First-principles data

LDA predicts that Te substituting for Se in Ti3NSe (Cmcm) (1 in 6) (remark: doubtful: it includes the strain energy of another functional's geometry) has a substitutional energy of 1.66 eV. r²SCAN predicts that a substitutional Co impurity at the Cu site (CoCu) in ZrCuSiP (P4/nmm, #129) (1 out of 8) has an a of 3.578 Å, a lattice constant c of 9.433 Å, an avg. dopant–NN distance (8 neighbors) of 2.431 Å and an atomic volume change ΔΩ/Ω_0 of -0.787 %.